formula  case  theory  remark  result
β-Si3N4(0001) surface with 6.0 NH2 and 6.0 NH groups per nm²  N atom (in C4H13N2Si; bonded to 2 H and Si; accepting an H bond from N) of the adsorbed product of the step N-SiH2(NHtBu)* + NH2 → N-SiH(NH2)(NHtBu)* + H (earlier: SiH2(NHtBu)2 binds at N-H and loses NHtBu as tBuNH2), adsorbed at a surface density of 0.67 × 10¹⁴ per cm²  HSE06 ΔSCF on r²SCAN+rVV10 geometries  not checked against measurements; the product may have lower forms  core-level N 1s binding-energy shift (relative to N bonded to H, C and Si in gaseous SiH2(NHtBu)2) -0.78 eV
hydroxylated anatase TiO2(001), with 4.7 terminal OH per nm²  N atom (in C11H24N3Zr; bonded to 2 C and Zr; N-C 1.44 to 1.45 Å, N-Zr 2.11 Å) of reacted ZrCp(NMe2)3 (turned into C11H24N3Zr (with H from the slab, on O)), coverage 0.78 per nm²  r²SCAN ΔSCF on r²SCAN+rVV10 geometries  not checked against measurements; the real surface's full reconstruction is left out; other products may be lower  N 1s core-level binding-energy shift relative to N bonded to 2 C and Zr in gaseous ZrCp(NMe2)3, averaged over 3 such atoms -0.36 eV; initial-state part of the N 1s shift (relative to N bonded to 2 C and Zr in gaseous ZrCp(NMe2)3, a mean over 3 such atoms) 0.49 eV; final-state (screening) part of the N 1s shift (relative to N bonded to 2 C and Zr in gaseous ZrCp(NMe2)3, a mean over 3 such atoms) -0.85 eV
AlN (aluminum nitride)  Be at the Al position neighboring Si at the Al position, charge 0, atom: N with 1 Si at 1.74 Å, 2 Al at 1.91 to 1.92 Å and 1 Be at 2.01 Å, 1.7 Å from the defect  r²SCAN ΔSCF  such values missed their lab check  N 1s XPS chemical shift relative to the defect-free host 0.18 eV; N 1s BE shift due to initial-state effects, relative to the perfect lattice 0.25 eV; final-state contribution to the N 1s core-level shift relative to the perfect crystal -0.07 eV
clean monoclinic HfO2(001) surface  N atom (bonded to N and O) of intact adsorbed N2O, adsorbed at a surface density of 0.95 × 10¹⁴ per cm²  r²SCAN ΔSCF on r²SCAN+rVV10 geometries  not checked against measurements; the surface is metastable, as it has a lower form; less sure, as electrons probably drifted into a level that the hole pulls down  core-level N 1s binding-energy shift (relative to N bonded to N and O in gaseous N2O) -5.52 eV; final-state (screening) part of the N 1s shift (relative to N bonded to N and O in gaseous N2O) -3.12 eV
nitrided SiO2 on 4H-SiC(11-20)  N atom (bonded to 1 C at 1.55 Å and 2 Si at 1.78 to 1.80 Å; bonded to the added C; 0.9 Å into the 4H-SiC from the interface) at C on Si's site (charge 0; 0.9 Å into the 4H-SiC from the interface) in a stack  r²SCAN ΔSCF on HSE06 geometries  atoms' shifts narrowly missed their lab check; one small model of the interface  ΔBE (N 1s, same atom, with defect minus without) 0.33 eV
hydroxylated (0001) surface of hexagonal La2O3 with 10.0 OH groups per nm²  N atom (in C8H20N2OTa; bonded to 2 C and Ta) of the adsorbed product of the step O-Ta(NtBu)(NEt2)2* + H2O → O-Ta(NtBu)(NEt2)(OH)* + HNEt2 (earlier: Ta(NtBu)(NEt2)3 binds at O-H and loses NEt2 as HNEt2), adsorbed at a surface density of 0.83 × 10¹⁴ per cm²  HSE06 ΔSCF on r²SCAN+rVV10 geometries  not checked against measurements; one of several forms of this termination; the surface is metastable, as it has a lower form; the product may have lower forms; a little less sure, as it converged slowly  core-level N 1s binding-energy shift relative to N bonded to 2 C and Ta in gaseous Ta(NtBu)(NEt2)3 -1.43 eV
Si3N4/Al0.25Ga0.75N (polar faces)  N atom (bonded to 3 Si at 1.73 to 1.88 Å; 3.5 Å from the defect's centre; 3.7 Å into the amorphous Si3N4 from the interface at the metal face (0001) of Al0.25Ga0.75N) at an N vacancy (charge -1; 5.3 Å into the amorphous Si3N4 from the interface at the N face (000-1) of Al0.25Ga0.75N) in a stack  PBEsol ΔSCF on HSE06 geometries  atoms' shifts narrowly missed their lab check; one small model of the interface  ΔBE (N 1s, same atom, with defect minus without) -0.34 eV; initial-state part of the defect-induced N 1s BE shift (same atom, with vs. without the defect) -0.30 eV; N 1s ΔBE, final-state part (with defect minus without, same atom) -0.04 eV
SiO2(101) (α-cristobalite, single SiOH: 4.9 nm⁻²)  N atom (in C12H33N4Ti; bonded to 2 C and Ti; N-C 1.45 to 1.46 Å, N-Ti 1.98 Å) of reacted Ti(NEtMe)4 (turned into C12H33N4Ti (with H from the slab, on O)), adsorbed at a surface density of 0.61 × 10¹⁴ per cm²  PBEsol ΔSCF on r²SCAN+rVV10 geometries  not checked against measurements; other products may be lower  core-level N 1s binding-energy shift (relative to N bonded to 2 C and Ti in gaseous Ti(NEtMe)4) 0.02 eV
SiO2-on-Si3N4 structure  N atom (bonded to 3 Si at 1.71 to 2.06 Å; 3.2 Å from the defect's centre; 3.2 Å into the amorphous Si3N4 from the interface) at an O vacancy (charge -1; spin moment 1 μB; 0.3 Å into the amorphous Si3N4 from the interface) in a stack  PBEsol ΔSCF on HSE06 geometries  atoms' shifts narrowly missed their lab check; one small model of the interface; the mean of any spin-split line; the carrier is trapped on other atoms nearby  ΔBE (N 1s, same atom, with defect minus without) -1.40 eV
GaN (gallium nitride)  Ni interstitial defect, charge 0, atom: N with 1 Ni at 1.87 Å and 3 Ga at 1.88 to 1.96 Å, 1.9 Å from the defect  PBEsol ΔSCF on r²SCAN geometries  such values missed their lab check  N 1s XPS chemical shift relative to the defect-free host -0.41 eV
adsorbate-free Pt(111)  N atom (in C6H18N3Si; bonded to 2 C and Si) of reacted SiH(NMe2)3 (split into C6H18N3Si (on Pt) and H (on Pt)), adsorbed at a surface density of 0.94 × 10¹⁴ per cm²  RPBE ΔSCF on r²SCAN+rVV10 geometries  not checked against measurements; other products may be lower; the hole is probably overscreened in this small cell  work-function-corrected N 1s BE shift (adsorbate-free surface Φ added) relative to N coordinated to 2 C and one Si in tris(dimethylamino)silane (TDMAS) vapor 0.27 eV
clean (100) surface of germanium with p(2×2) ordering of buckled dimers  N atom (bonded to 2 C and Zr, and to Ge of the surface; one of 2 alike) of intact adsorbed Zr(NMe2)4, adsorbed at a surface density of 0.78 × 10¹⁴ per cm²  HSE06 ΔSCF on r²SCAN+rVV10 geometries  not checked against measurements  N 1s BE shift vs. N bonded to 2 C and Zr in TDMAZ vapor 0.83 eV
bare RuAl(110) surface  N atom (in C2H5N; bonded to 2 C, and to Al and Ru of the surface) of reacted Ta(NMe2)5 (split into C8H24N4Ta (on Al and Ru), C2H5N (on Al and Ru) and H (on Ru)), adsorbed at a surface density of 1.00 × 10¹⁴ per cm²  PBEsol ΔSCF on r²SCAN+rVV10 geometries  not checked against measurements; other products may be lower  core-level N 1s binding-energy shift (relative to N bonded to 2 C and Ta in gaseous Ta(NMe2)5, a mean over 5 such atoms, after adding the adsorbate-free surface's work function) 0.78 eV
pseudomorphic Al0.25Ga0.75N on GaN(0001)  N atom (bonded to 4 Ga at 1.94 to 1.96 Å; 3.2 Å from the defect's centre; 3.5 Å into the GaN from the interface at the N face (000-1) of GaN) at an N vacancy (charge 0; spin moment 1 μB; 3.6 Å into the GaN from the interface at the N face (000-1) of GaN) in a stack  HSE06 ΔSCF  atoms' shifts narrowly missed their lab check; one small model of the interface; the alloy is an ordered stand-in; the mean of any spin-split line  ΔBE (N 1s, same atom, with defect minus without) -0.13 eV
a-Al2O3 (7.2 OH/nm²)  N atom (bonded to 2 C and Zr) of intact adsorbed ZrCp(NMe2)3, adsorbed at a surface density of 0.45 × 10¹⁴ per cm²  HSE06 ΔSCF on r²SCAN+rVV10 geometries  not checked against measurements; one small patch, and a learned potential made the glass; the surface is metastable, as it has a lower form; at best metastable, as a reacted form is lower; a bond of the surface opens  N 1s core-level binding-energy shift relative to N bonded to 2 C and Zr in gaseous ZrCp(NMe2)3, averaged over 3 such atoms 0.66 eV
dimerized (100) face of Si0.5Ge0.5, each dimer carrying OH on its silicon atom and H on its germanium atom, with the OH groups zigzagging from side to side along the row  N atom (in C8H25HfN4; bonded to H, 2 C and Hf) of reacted Hf(NMe2)4 (turned into C8H25HfN4 (with H from the slab, on O)), adsorbed at a surface density of 0.82 × 10¹⁴ per cm²  r²SCAN ΔSCF on r²SCAN+rVV10 geometries  not checked against measurements; one random arrangement of the alloy; other products may be lower  N 1s binding energy shift relative to N bonded to 2 C and one Hf in gas-phase TDMAH 1.24 eV; ΔBE_initial(N 1s) relative to N bound to 2 C and Hf in gas-phase TDMAHf 1.79 eV; screening contribution ΔE_scr to the N 1s XPS shift from N with 2 C and one Hf as nearest neighbours in Hf(NMe2)4 vapour -0.55 eV
Si3N4/Si(111) interface  N atom (bonded to 3 Si at 1.76 to 1.77 Å; 3.4 Å from the defect's centre; 0.7 Å into the amorphous Si3N4 from the interface) at an N vacancy (charge 0; spin moment 1 μB; 1.2 Å into the amorphous Si3N4 from the interface) in a stack  HSE06 ΔSCF  atoms' shifts narrowly missed their lab check; one small model of the interface; the mean of any spin-split line  N 1s chemical shift from the average binding energy in the bulk-like region of the amorphous Si3N4 in the absence of the defect -0.40 eV
clean (100) surface of silicon with p(2×2) ordering of buckled dimers  N atom (in C12H29N3Ta; bonded to 2 C and Ta; one of 2 alike) of reacted Ta(NtBu)(NEt2)3 (split into C12H29N3Ta (on Si) and C4H10N (on Si)), adsorbed at a surface density of 0.42 × 10¹⁴ per cm²  HSE06 ΔSCF on r²SCAN+rVV10 geometries  not checked against measurements; other products may be lower  core-level N 1s binding-energy shift relative to N bonded to 2 C and Ta in gaseous Ta(NtBu)(NEt2)3 0.84 eV
bare C54-phase TiSi2(001)  N atom (bonded to 2 C and Zr, and to Ti of the surface; one of 3 alike) of intact adsorbed ZrCp(NMe2)3, adsorbed at a surface density of 0.64 × 10¹⁴ per cm²  r²SCAN ΔSCF on r²SCAN+rVV10 geometries  not checked against measurements; the thin slab distorts; the surface is metastable, as it has a lower form; at best metastable, as a reacted form is lower  core-level N 1s binding-energy shift (relative to N bonded to 2 C and Zr in gaseous ZrCp(NMe2)3, a mean over 3 such atoms, after adding the adsorbate-free surface's work function) -0.23 eV; initial-state part of the N 1s shift (relative to N bonded to 2 C and Zr in gaseous ZrCp(NMe2)3, a mean over 3 such atoms, after adding the adsorbate-free surface's work function) 1.75 eV; final-state (screening) part of the N 1s shift (relative to N bonded to 2 C and Zr in gaseous ZrCp(NMe2)3, a mean over 3 such atoms, after adding the adsorbate-free surface's work function) -1.98 eV
bare In0.5Ga0.5As(110) surface  N atom (bonded to 3 H, and to Ga of the surface) of intact adsorbed NH3, adsorbed at a surface density of 0.69 × 10¹⁴ per cm²  HSE06 ΔSCF on r²SCAN+rVV10 geometries  not checked against measurements; the alloy is an ordered stand-in  shift in N 1s core ionisation energy relative to nitrogen attached to 3 H in NH3 gas -0.17 eV